Computed values

ωB97M-V//ωB97X-D3(BJ) run on gaseous MoCpMe(CO)3, name: tricarbonyl(cyclopentadienyl)(methyl)molybdenum (remark: not checked against measurements) finished: vertical IE = 7.65 eV, adiabatic ionization energy = 7.21 eV, adiabatic electron affinity (AEA) for forming the rearranged anion = 0.76 eV